With r2SCAN+rVV10, we obtain for an α-In2Se3-type monolayer of Ga2Se3 (at -1% biaxial strain, relaxed from a polar start, fourfold metal below and sixfold above) (remark: not checked against measurements) a closest Ga–Se contact around 4-coordinate Ga of 2.32 angstrom, a longest Ga-Se distance for 4-coordinate Ga of 2.45 angstrom, a closest Ga–Se contact around 6-coordinate Ga of 2.49 angstrom and a longest Ga-Se distance for 6-coordinate Ga of 2.69 angstrom.